When the band of the Si-Si stretch of SiH2 bonded to two Si (mixed with the motion of the slab's own bonds; the lower in wavenumber of 2 such; one mode per cell) at the reacting site before the step SiH2* → Si* + H2(g) (bridging the two atoms of one dimer (Si and Si)) on otherwise clean Si(001)-(2×1) surface (slab model with a cell area of 2.4 nm²) is calculated with r2SCAN+rVV10, the avg. bond length (stretching bonds) is 2.321 angstrom and the Cartesian IFC between the bonded atoms in the bond direction is 8.8 eV/Å².